## Ti(CH3CH(CH3)O)4 adsorbed on Si-terminated C54-TiSi2(111) precovered with 2.8 CH3CH(CH3)O per nm², slab cell with a surface area of 1.82 nm²
rev-vdW-DF2 results
remark: the surface itself rearranges; the search may have missed a lower arrangement of the layer
longest C-C bond length within the adsorbate: 1.53 Å
longest Ti-O bond length within the adsorbate: 1.83 Å
C-O bond length within the adsorbate: 1.42 Å

## SiO2-capped Si0.75Ge0.25(110) pseudomorphically strained to silicon, Si atom (bonded to 1 O at 1.64 Å, 1 N at 1.82 Å and 2 Si at 2.43 to 2.47 Å; bonded to the added N; 0.8 Å into the Si0.75Ge0.25 from the interface) at a Si dangling bond (backed by three Si, a centre of the Pb family) with N in place of the Si (charge 0; 1.2 Å into the Si0.75Ge0.25 from the interface) in a stack
PBEsol ΔSCF on HSE06 geometries results
remark: atoms' shifts narrowly missed their lab check; one small model of the interface; the frozen core made Si's shifts 12% too large in test molecules
core-level Si 2p binding-energy shift (relative to the same atom without the defect): 0.93 eV
initial-state part of the Si 2p shift (relative to the same atom without the defect): 0.82 eV
final-state (screening) part of the Si 2p shift (relative to the same atom without the defect): 0.11 eV

## reaction Al(CH3CH(CH2)CH3)3* → Al(CH3CH(CH2)CH3)2* + CH3CH(CH2)CH3* on Al/Ni-terminated NiAl(110) precovered with 1.2 iPr-dad per nm², 1.64 nm² cell, iPr-dad: 1,4-diisopropyl-1,4-diazabutadiene
optB88-vdW//rev-vdW-DF2 results
remark: the same calculation in rev-vdW-DF2 missed its lab check on clean surfaces' barriers; any barrier to entering the layer is left out
energy of the transition state relative to the gas-phase reactant: -0.90 eV

## amorphous HfO2 on amorphous InGa3Zn2O8, In atom (bonded to 5 O at 2.05 to 2.26 Å; 2.3 Å from the defect's centre; 1.3 Å into the amorphous InGa3Zn2O8 from the interface) at an O vacancy with added 2 F (charge 0; 0.3 Å into the amorphous HfO2 from the interface) in a stack
HSE06 ΔSCF results
remark: atoms' shifts narrowly missed their lab check; one small model of the interface
core-level In 3d binding-energy shift (relative to the mean line inside the amorphous InGa3Zn2O8 without the defect): -0.15 eV

## Pt2Si (space group I4/mmm), free-standing 0.66 nm thick (101) film, 6 atomic layers, both faces Pt-terminated and cut 0.82 Å above the next Si layer
DFT-r2SCAN results
relaxed interlayer spacing (layers 1 and 2 from the top): 0.541 Å
relaxed interlayer spacing (layers 2 and 3 from the top): 0.910 Å
relaxed interlayer spacing (layers 3 and 4 from the top): 1.567 Å

## reaction Ru(CH2CHCHCH2)(PhEt)* → Ru(cyclo[C(CH2CH2)CHCHCHCHCH])(CH2CHCHCH2)* + H* on Ru(10-15) precovered with 5.9 CO per nm², 1.69 nm² cell, PhEt: ethylbenzene
rev-vdW-DF2 results
remark: this method missed its lab check on clean surfaces' barriers; any barrier to entering the layer is left out
energy of the transition state relative to the gas-phase reactant: -2.90 eV

## amorphous Ga2O3, O atom (bonded to 3 Ga; 2.66 Å from the defect) at interstitial H (charge -1; as a hydroxyl; nearest metals Ga at 2.4 Å, Ga at 2.5 Å, Ga at 2.6 Å, Ga at 2.6 Å and Ga at 2.9 Å)
DFT-r2SCAN results
remark: not checked against measurements; a learned potential made the glass; metals trap two of the electrons; includes a lasting rearrangement of the glass; without the cell's charged background, about 0.2 eV higher per unit of positive charge; with the core hole its sign may differ
initial-state O 1s binding-energy shift (relative to its element's mean in the defect-free film): -0.18 eV
initial-state O 1s binding-energy shift (relative to the same atom without the defect): -0.23 eV

## a 6-atom Zn cluster on α-cristobalite SiO2(101) with 2.4 OSiMe3 and 2.4 OH per nm², lowest form found, unreacted with the surface
HSE06+D3(BJ)//r²SCAN+rVV10 results
remark: the same calculation in r2SCAN+rVV10 missed its lab check; an atom lies within the surface; may include a change of the surface itself; includes the cost of raising sunken adatoms to the surface
binding energy per atom against isolated adatoms (positive if bound): 0.00 eV

## hexagonal La2O3, Y–Y defect pair (Y_La–Y_La), charge -1, spin 1/2, about C1 symmetry, nucleus: Y with 7 O at 2.22 to 2.95 Å, part of the defect, 5.26 Å from the atom with the most spin
r²SCAN on HSE06 geometries results
remark: the defect's images may have set the spin's place
net spin on the atom (in its Voronoi cell): 0.041 electrons

## Zr diffusion along the coincidence interface of Rh(111) with Al-terminated α-Al2O3(0001), matched at 3:1 surface cells, rotated by 30°, Al2O3 strained by -2.2% and -2.2%
DFT-PBEsol results
remark: the same calculation in r2SCAN missed its lab check; an idealized interface; the cell's two interfaces act on each other across the thin layer
energy of the substitutional Zr above the most stable state of Zr there: 0.00 eV

## V_O near the a-Al2O3/1L-MoS2 interface, 5.3 Å inside amorphous Al2O3 from interface 2, site coordinated by 3 Al, Fermi level at the valence band maximum of single-layer MoS2, relative to O2 molecules
HISS results
remark: one site in one model; not checked against measurements
formation energy (charge +1): 4.57 eV
formation energy (charge 0): 6.97 eV

## reaction Co(CH3CH(CH2)NC(CH3)NCH(CH3)CH3)(iPr-amd)* → Co(iPr-amd)* + CH3CH(CH2)NC(CH3)NCH(CH3)CH3* on Co(0001), iPr-amd: N,N'-diisopropylacetamidinate
r²SCAN+rVV10//rev-vdW-DF2 results
remark: the same calculation in rev-vdW-DF2 missed its lab check; its magnetic state may differ from rev-vdW-DF2's; the barrier may be far too high, as the path may not begin at the reactant's lowest pose
activation barrier from the adsorbed reactant: 0.55 eV